bare Cu(111) surface, reaction AlEt3 → AlEt2* + Et* (AlEt3 = triethylaluminium) at a full inhibitor layer of butanethiol (bound by BuSH → C4H9S* + ½ H2; 6.1 per nm²), 1.48 nm² slab cell, gas phase at 10 Pa
functional: transition-state theory on r2SCAN+rVV10
remark: not checked against measurements; a higher saddle may lie on the way; a surface atom is drawn up, over an unknown barrier; an inhibitor lifts off the surface, over an unknown barrier; from a constrained structure, not a true saddle; includes a rearrangement of the surface; the inhibitors move aside, over an unknown barrier; the top may be a constrained point on the way into the layer; with estimated vibrations
lg(A/s⁻¹) for the forward reaction of the adsorbed reactant, T = 250 °C: 12.5
base-10 logarithm of the unimolecular rate constant from the adsorbed state in s⁻¹ at 250 °C: -13.4

(101) face of α-cristobalite (SiO2) bearing 4.9 single silanol groups per square nanometer, reaction Mo(PhEt)2 → Mo(PhEt)* + PhEt (Mo(PhEt)2 = bis(ethylbenzene)molybdenum), 1.63 nm² slab cell, gas phase at 10 Pa
functional: transition-state theory on r2SCAN+rVV10
remark: this method missed its lab check on sticking probabilities; a lower path may exist; the products lie above the transition state
lg(A/s⁻¹) for the forward reaction of the adsorbed reactant, T = 250 °C: 12.5
base-10 logarithm of the unimolecular rate constant from the adsorbed state in s⁻¹ at 250 °C: -10.9

bare W(110) surface, reaction [C4H9S]* + SiH2(NEt2)2 → NEt2* + [C4H9S]SiH2(NEt2) (SiH2(NEt2)2 = bis(diethylamino)silane) at a full inhibitor layer of butanethiol (bound by BuSH → C4H9S* + ½ H2; 6.1 per nm²), less one molecule per cell,, 1.48 nm² slab cell, gas phase at 10 Pa
functional: transition-state theory on r2SCAN+rVV10
remark: not checked against measurements; from a constrained structure, not a true saddle; the reference layer relaxed to a lower form; with estimated vibrations
lg(A/s⁻¹) for the forward reaction of the adsorbed reactant, T = 250 °C: 11.5
base-10 logarithm of the unimolecular rate constant from the adsorbed state in s⁻¹ at 250 °C: -30.4

clean TiN(100) surface, reaction [C4H7O2]* + Ru(EtCp)2 → EtCp* + [C4H7O2]Ru(EtCp)* (Ru(EtCp)2 = bis(ethylcyclopentadienyl)ruthenium) at a full inhibitor layer of butanoic acid (bound by nPrCOOH → C4H7O2* + ½ H2; 5.6 per nm²), 1.78 nm² slab cell, gas phase at 10 Pa
functional: transition-state theory on r2SCAN+rVV10
remark: not checked against measurements; from a constrained structure, not a true saddle; with estimated vibrations
lg(A/s⁻¹) for the forward reaction of the adsorbed reactant, T = 250 °C: 13.5
base-10 logarithm of the unimolecular rate constant from the adsorbed state in s⁻¹ at 250 °C: -61.8

Si(100)-(2×1), with one NH2 and one H on each dimer, and every NH2 on the same side of the row, reaction N-H* + Ru(dmbd)(CO)3 → N-Ru(CO)3(dmbd·H)* (Ru(dmbd)(CO)3 = tricarbonyl(2,3-dimethylbutadiene)ruthenium), 1.18 nm² cell, gas at 10 Pa
functional: transition-state theory on r2SCAN+rVV10
remark: this method missed its lab check on sticking probabilities; a lower path may exist; with estimated vibrations
lg(A/s⁻¹) for the forward reaction of the adsorbed reactant, T = 250 °C: 12.4
base-10 logarithm of the unimolecular rate constant from the adsorbed state in s⁻¹ at 250 °C: -3.2

amorphous Al2O3 with 7.2 OH per nm², reaction SiH2Cl2 → SiH2Cl* + Cl* (with one of the surface's OH pulled off it and onto the Si, so that the unit has no bond to the surface), 1.11 nm² cell, gas at 10 Pa
functional: transition-state theory on r2SCAN+rVV10
remark: this method missed its lab check on sticking probabilities; a higher saddle may lie on the way; includes a surface proton's move; one patch of a glass that a learned potential made; other bonds change too; the slab has a lower form; with estimated vibrations
lg(A/s⁻¹) for the forward reaction of the adsorbed reactant, T = 250 °C: 12.7

amorphous Si3N4 with 4.3 F and 4.3 NH per nm², reaction N-H* + Mo(PhEt)2 → N-Mo(PhEt)(PhEt·H)* (Mo(PhEt)2 = bis(ethylbenzene)molybdenum), 1.16 nm² cell, gas at 10 Pa
functional: transition-state theory on r2SCAN+rVV10
remark: this method missed its lab check on sticking probabilities; a lower path may exist; crowded by its periodic images; its edge-sharing tetrahedra may be unusually reactive; one patch of a glass that a learned potential made; the slab has a lower form; with estimated vibrations
lg(A/s⁻¹) for the forward reaction of the adsorbed reactant, T = 250 °C: 11.1
base-10 logarithm of the unimolecular rate constant from the adsorbed state in s⁻¹ at 250 °C: -9.0

bare Co(0001) surface, reaction Hf(NMe2)4 → Hf(NMe2)3* + NMe2* (Hf(NMe2)4 = tetrakis(dimethylamido)hafnium) at a full inhibitor layer of butylphosphonic acid (bound by BuPO3H2 → PC4H10O3* + ½ H2; 5.4 per nm²), less one molecule per cell,, 1.47 nm² slab cell, gas phase at 10 Pa
functional: transition-state theory on r2SCAN+rVV10
remark: not checked against measurements; a structure isn't fully relaxed; from a constrained structure, not a true saddle; the inhibitors move aside, over an unknown barrier; with estimated vibrations
lg(A/s⁻¹) for the forward reaction of the adsorbed reactant, T = 250 °C: 9.9
base-10 logarithm of the unimolecular rate constant from the adsorbed state in s⁻¹ at 250 °C: -37.6